| Formula | Method | Remark | ΔH_rxn(298 K) [eV] |
|---|---|---|---|
| reaction 1/3 [MoF5]3(g) + 5 HCOOH(g) → Mo(s) + 5 CO2(g) + 5/2 H2(g) + 5 HF(g) | ωB97M-V with measured sublimation enthalpies | this method missed its lab check | -0.15 |